Calculated properties

r²SCAN+rVV10 gives TiCrIr₆ [P6̄m2] (remark: doubtful: a missing or small moment may come from starting with too little spin, or none) a DOS within ~0.4 eV of EF of 0.561 states/eV per atom. PBEsol gives zinc on the silver site (Zn_Ag) in SrAg₂GaGe [I4mm] (1 in 10) a DOS within ~0.4 eV of EF of 0.381 states/eV per atom. r²SCAN+rVV10 gives TaNi₃ [P6₃/mmc] a DOS within ~0.4 eV of EF of 0.485 states/eV per atom. OFR2 predicts that Sc4As3Te [Cmmm] has a DOS within ~0.4 eV of EF of 0.304 states/eV per atom. r2SCAN gives Ag₃CuIn₈ [P422] a DOS within ~0.4 eV of EF of 0.359 states/eV per atom. LDA gives a neutral Al vacancy (8-fold site) in Co2AgAl3 [P4/mmm] (24-atom cell) a DOS within ~0.4 eV of EF of 0.432 states/eV per atom. LDA predicts that V substituting for Al in Al [I4/mmm] (1 in 36) has a DOS within ~0.4 eV of EF of 0.427 states/eV per atom. LAK gives Sc2CuAl [P4/mmm] a DOS within ~0.4 eV of EF of 0.595 states/eV per atom. r²SCAN+rVV10 predicts that Ge₂Si₃C₂ [R3m] has a DOS within ~0.4 eV of EF of 0.141 states/eV per atom. PBEsol gives the neutral nickel vacancy (V_Ni) (next to 2 Fe and 10 Ni) in FeNi₇ [I4/mmm] (32-atom cell) a DOS within ~0.4 eV of EF of 1.185 states/eV per atom, a spin polarization near the Fermi level of -56.58 %, a net μ_spin per cell of 27.99 μB and a maximum atom-resolved spin moment of 2.864 μB. BLYP predicts that the neutral vanadium vacancy (Vac_V) in NbVW₂ [F4̄3m] (32-atom cell) has a DOS within ~0.4 eV of EF of 0.810 states/eV per atom. PBEsol gives Y2PtGa8 [P4/mmm] a DOS within ~0.4 eV of EF of 0.351 states/eV per atom.